{"formula": "Bi2OS2", "sg": "#129", "case": "-2.25% biaxial strain parallel to (001)", "xc": "PET-MAD-S 1.6+D3(BJ) (machine-learned potential)", "average volume per atom [Å3/atom]": 21.1}
{"formula": "CdAlBr5", "sg": "#71", "xc": "DFT (r2SCAN)", "remark": "doubtful", "hole conductivity effective mass (directional harmonic mean) [mₑ]": 1.546}
{"formula": "BaCaNH", "sg": "#186", "case": "+2.4% [0001] uniaxial strain, lateral dimensions fixed", "xc": "TM", "conduction-band effective mass [mₑ]": 2.80}
{"formula": "potassium cyanide (KCN)", "sg": "#59", "xc": "DFT-PBEsol", "calculated electronic band gap [eV]": 5.00}